Simulation summary

monoclinic FeRhO3 (C2/m, #12)
functional: r2SCAN+U
ρ_calc: 6.10 g/cc
energy above the lowest-energy combination of other phases: 40 meV atom⁻¹

monoclinic Y2HfGeTe6 (C2/m, #12)
functional: r2SCAN+rVV10
ρ_calc: 6.12 g/cc
energy above the lowest-energy combination of other phases: 69 meV atom⁻¹
cohesive energy Ec: 4.51 eV atom⁻¹